YSi3 [Cmcm], at 2 GPa / DFT-r2SCAN / DOS within ~0.2 eV of EF: 0.293 states/eV per atom / G_VRH: 69.64 GPa / isotropic Young's modulus in the Voigt–Reuss–Hill (VRH) scheme: 169.3 GPa / Poisson's ratio (Voigt–Reuss–Hill average): 0.216 / longitudinal sound velocity vl (polycrystalline): 7.060 km/s / vt (polycrystal): 4.250 km/s